crystal; space group; system; functional; remark; result; experiment
GeSi4C; P3m1, #156; -; PBE+SOC; -; density of states within about 0.2 eV of the Fermi level 0.051 states/eV per atom; -
L12 Fe3Pd; Pm-3m; spins ferromagnetic; PBE; -; net moment 2.13 μB per atom; -
In3GaSb2Bi2; Cm; -; PET-OMat-S (machine-learned potential); -; energy of formation -0.03 eV per atom; -
tantalum oxide Ta2O5; Cmmm, #65; under uniaxial strain of +1.5% in the [010] direction; GLLB-SC; -; hole mass (harmonic mean over directions) 2.201 m_e; -
iron platinum arsenide FePtAs; P-62m, #189; (0001) in-plane biaxial strain of -1.2%; PBE; -; net moment 0.91 μB per atom; -
lead aluminum niobium oxide Pb2AlNbO6; Pmm2, #25; +1.5% (001) biaxial strain, out-of-plane dimension fixed; LDA; -; "hole mass (harmonic mean over directions) 0.467 m_e; mean in-plane stress, positive in tension 6.153 GPa"; -
Ti3Co2SiP2; Cmcm; -; PBE; -; energy of formation -0.97 eV per atom; -
Au-Ga-Bi compound AuGaBi2; P4/mmm, #123; -; PBE; -; "density 11.35 g/cm³; mean distance to the nearest neighbour 3.197 Å; lattice constant a 5.070 Å; lattice constant c 3.897 Å; mean distance from the Au site to its 12 nearest neighbours 3.327 Å"; -
monoclinic WO3; P21/c, #14; under uniaxial strain of -0.8% in the [100] direction; PBE; -; "energy relative to the unstrained cell 0.300 meV/atom; uniaxial stress, positive in tension -0.646 GPa"; -
zirconium scandium indium carbide ZrScInC; P-6m2, #187; -; PET-OMat-S (machine-learned potential); -; bulk modulus 88 GPa; -
Ti2CN; P4/mmm, #123; under uniaxial strain of +1.6% in the [100] direction; PBE; without LO-TO splitting; top optical phonon 596 cm⁻¹; -
simple cubic Bi; -; -; PBE+rVV10L; -; bulk modulus 50 GPa; Bi (I, R-3m): bulk modulus = 31.5 GPa
tantalum vanadium sulfide TaVS5; Pm, #6; -; PBEsol; -; "density of states within about 0.2 eV of the Fermi level 0.623 states/eV per atom; largest spin moment on one atom 0.000 μB"; -
Ta-Pt-Al compound TaPtAl2; Pmc21, #26; under uniaxial strain of +1% in the [001] direction; PBEsol; -; "lattice constant a 4.517 Å; lattice constant b 5.647 Å; lattice constant c 4.910 Å; density 11.40 g/cm³; mean distance to the nearest neighbour 2.717 Å; shortest distance from Ta to its first shell of neighbours 2.746 Å"; -
rocksalt AlP; Fm-3m, #225; -; PBEsol; -; "density 3.016 g/cm³; mean distance to the nearest neighbour 2.518 Å; lattice constant a 5.035 Å; mean distance from the Al site to its 6 nearest neighbours 2.518 Å"; AlP (F-43m): density = 2.42 g/cm³
NbWSe2Te2; P3m1, #156; under uniaxial strain of +3.6% in the [1-100] direction; rev-vdW-DF2; -; "density of states within about 0.2 eV of the Fermi level 0.568 states/eV per atom; energy relative to the unstrained cell 11.02 meV/atom; uniaxial stress, positive in tension 4.234 GPa"; -
KH; Fm-3m; -; HSE06; -; theoretical smallest direct gap 4.459 eV; -
MgSiN2; P3m1, #156; -; LDA; -; theoretical band gap 1.76 eV; MgSiN2 (Pna21): band gap = 5.6 eV (X-ray emission and absorption)
CsCoMo2O8; P-1; -; PBE+U; -; volume 19.3 Å³ per atom; -
GaAlNAs; P3m1, #156; (0001) in-plane biaxial strain of -2.4%; r²SCAN; -; density of states within about 0.2 eV of the Fermi level 0.127 states/eV per atom; -
Hf3TaSe7Te; P3m1, #156; -; rVV10; -; energy of formation -1.04 eV per atom; -
CuAu-ordered Ga0.5Al0.5As; -; -; PBE; -; volume 23.6 Å³ per atom; -
Ge3Si3N8; R-3m; -; PET-OMat-S+D3(BJ) (machine-learned potential); -; volume 9.1 Å³ per atom; -
HfRu2IrO8; Pmmm; -; PBE; -; energy of formation -1.51 eV per atom; -